Computed values

crystal; symmetry; system; functional; remark; CQ(¹⁴N) [MHz]; quadrupole asymmetry parameter
wurtzite AlN; P63mc; Li on Al's site, charge -1, spin 1/2, about C3v symmetry, nucleus: N with 3 Al at 1.82 to 1.85 Å and 1 Li at 1.95 Å, 3.34 Å from the atom with the most spin, mean of 3 alike; HSE06; the sign means little, as η is near 1; -0.59; 0.92